{"compound": "(10-1) Na2MnN4H8 surface", "space_group": "P21/c", "system": "H termination above H (out of NaNH), NH2 (out of NaN3H3), H, NaN2H (out of NaN3H3), NaN (out of NaNH) and Mn, from the bulk band edges", "method": "DFT-HSE06", "CBM depth below vacuum [eV]": 1.54}
{"compound": "NiPt3Si4", "space_group": "P21/m", "system": "neutral Pt vacancy, site 2e at 1.0 0.25 0.84, Pt-rich", "method": "DFT-r2SCAN", "unrelaxed formation energy E_f [eV]": 2.58, "ΔM_net [μB]": 0.0}
{"compound": "diamond cubic Si", "space_group": "Fd-3m", "system": "Zn on Si's site next to interstitial Si", "method": "DFT-HSE06", "remark": "Zn_Si–Si_i(0) has rearranged away from the named sites", "complex binding energy (energy released on pairing) for Fermi energy at the conduction band edge [eV]": 2.51, "complex binding energy (energy released on pairing) for neutral defects [eV]": 3.90}
{"compound": "(111) BeP2 surface", "space_group": "P41212", "system": "half a layer of Be termination above BeP, from the bulk band edges", "method": "DFT-r2SCAN", "CBM depth below vacuum [eV]": 4.18}
{"compound": "Zn4P6S18", "space_group": "C2/m", "system": "arsenic incorporated on the sulfur sublattice, Wyckoff site 4i, x = 0.4, y = 0, z = 0.12", "method": "r²SCAN+rVV10 with HSE06 band edges", "(+1/0) CTL above the VBM [eV]": 0.49, "(+1/0) CTL below the CBM [eV]": 2.27, "(0/-1) CTL above the VBM [eV]": 1.80, "(0/-1) CTL below the CBM [eV]": 0.97}
{"compound": "(001) HgCu2SiSe4 surface", "space_group": "I-42m", "system": "half a layer of Cu termination above 2 Se, from the bulk band edges", "method": "DFT-r2SCAN", "valence band maximum below the vacuum level [eV]": 4.78}
{"compound": "Cs2NaC6N9", "space_group": "P63/m", "system": "(21-30) surface, ending in 0.5 N (out of NaN) over C, 2 N (out of CN2), C, half a plane of N, Cs, C (out of CN2), N, NaN0.5 (out of NaN) and N", "method": "DFT-r2SCAN", "E − E_VBM of occupied surface states [eV]": 0.77, "direction-averaged surface stress (tensile positive) [N/m]": -0.1}
{"compound": "Ta2.25Cr0.75B4", "space_group": "Immm", "system": "random solid solution", "method": "DFT-r2SCAN", "enthalpy of formation [eV atom⁻¹]": -0.68}
{"compound": "CsYMo2O8", "space_group": "P2/c", "system": "(101) surface, ending in O over O and 2 O, from the bulk band edges", "method": "DFT-r2SCAN", "CBM depth below vacuum [eV]": 3.88}
{"compound": "Mg3Nb2O8", "space_group": "Cmce", "system": "Li on Mg's site, site 8e at 0.25 0.13 0.25", "method": "r²SCAN with HSE06 band edges", "remark": "further charges may be stable", "(0/-1) CTL above the VBM [eV]": 1.18, "(0/-1) CTL below the CBM [eV]": 4.93}
{"compound": "(110) Al4Ti2Zr surface", "space_group": "I4/mmm", "system": "ZrAl2 termination above Al", "method": "DFT-r2SCAN", "work function φ [eV]": 4.21}
{"compound": "(130) Ga3LaSr surface", "space_group": "Cmcm", "system": "Ga termination above Ga and La", "method": "DFT-r2SCAN", "E_surf [J/m2]": 1.13}
{"compound": "kieserite (MgSO4·H2O)", "system": "chlorine incorporated on the oxygen sublattice, 4e (0, 0.88, 0.25)", "method": "r²SCAN with HSE06 band edges", "(+1/-1) CTL above the VBM [eV]": 4.02, "(+1/-1) CTL below the CBM [eV]": 3.65}
{"compound": "Cu3PSe4", "space_group": "I-42m", "system": "chromium incorporated on the copper sublattice, Wyckoff 4d, x = 0, y = 0.5, z = 0.25", "method": "r²SCAN with HSE06 band edges", "(+1/0) CTL above the VBM [eV]": 0.65, "(+1/0) CTL below the CBM [eV]": 0.30}
{"compound": "Bi1.722In0.278Se3", "space_group": "R-3m", "system": "random alloy", "method": "r²SCAN+rVV10", "mean atomic volume [Å^3/atom]": 28.6}
{"compound": "SnS2", "space_group": "R-3m", "system": "aluminum incorporated on the tin sublattice, Wyckoff 6c, x = 0, y = 0, z = 0.44", "method": "r²SCAN+rVV10 with HSE06 band edges", "(0/-1) CTL above the VBM [eV]": 0.69, "(0/-1) CTL below the CBM [eV]": 1.58}